{"compound": "Ag2HgGeTe2Se2 (110) surface", "space_group": "#5", "method": "r²SCAN+rVV10", "surface formation energy [J/m2]": 0.4}